- V3W3Cr2 (space group #71): DFT (r2SCAN) V_zz(Cr) -0.93 ×10²¹ V/m², quadrupole asymmetry parameter for chromium 0.00, absolute value of the nuclear quadrupole coupling constant of chromium 3.38 MHz, frequency of the uppermost Cr NQR line 1.69 MHz
- Ge2VI6 (space group #12): r2SCAN+U+rVV10 V_zz(Ge) 0.59 ×10²¹ V/m², quadrupole asymmetry parameter for germanium 0.23, absolute value of the nuclear quadrupole coupling constant of germanium 2.81 MHz, frequency of the uppermost Ge NQR line 0.466 MHz, V_zz(V) 0.35 ×10²¹ V/m², quadrupole asymmetry parameter for vanadium 0.58
- MnPdTe2 (space group #160): r2SCAN+rVV10 V_zz(Mn) -1.40 ×10²¹ V/m², quadrupole asymmetry parameter for manganese 0.00, absolute value of the nuclear quadrupole coupling constant of manganese 11.2 MHz, frequency of the uppermost Mn NQR line 3.35 MHz, V_zz(Pd) -0.21 ×10²¹ V/m², quadrupole asymmetry parameter for palladium 0.00
- Rb6CaCl8 (space group #148): r2SCAN+rVV10 V_zz(Rb) 1.79 ×10²¹ V/m², quadrupole asymmetry parameter for rubidium 0.70, absolute value of the nuclear quadrupole coupling constant of rubidium 5.78 MHz, frequency of the uppermost Rb NQR line 3.12 MHz, V_zz(Ca) 0.126 ×10²¹ V/m², quadrupole asymmetry parameter for calcium 0.00
- K2PaNbO6 (space group #99): DFT (r2SCAN) V_zz(K) -0.67 ×10²¹ V/m², quadrupole asymmetry parameter for potassium 0.52, absolute value of the nuclear quadrupole coupling constant of potassium 0.975 MHz, frequency of the uppermost K NQR line 0.509 MHz, V_zz(Pa) 0.65 ×10²¹ V/m², quadrupole asymmetry parameter for protactinium 0.00
- Cs5PS4Cl2 (space group Amm2): r2SCAN+rVV10 V_zz(P) 0.35 ×10²¹ V/m², quadrupole asymmetry parameter for phosphorus 0.39, V_zz(Cl) -1.45 ×10²¹ V/m², quadrupole asymmetry parameter for chlorine 0.24, absolute value of the nuclear quadrupole coupling constant of chlorine 2.86 MHz, frequency of the uppermost Cl NQR line 1.44 MHz
- SrNi2Zn (space group #166): DFT (r2SCAN) V_zz(Sr) -9.38 ×10²¹ V/m², quadrupole asymmetry parameter for strontium 0.00, absolute value of the nuclear quadrupole coupling constant of strontium 69.2 MHz, frequency of the uppermost Sr NQR line 11.5 MHz, V_zz(Ni) 2.94 ×10²¹ V/m², quadrupole asymmetry parameter for nickel 0.00
- PdPt7Bi2P2 (space group #139): DFT (r2SCAN) V_zz(Bi) -15.8 ×10²¹ V/m², quadrupole asymmetry parameter for bismuth 0.00, absolute value of the nuclear quadrupole coupling constant of bismuth 161 MHz, frequency of the uppermost Bi NQR line 26.8 MHz, V_zz(P) -3.75 ×10²¹ V/m², quadrupole asymmetry parameter for phosphorus 0.00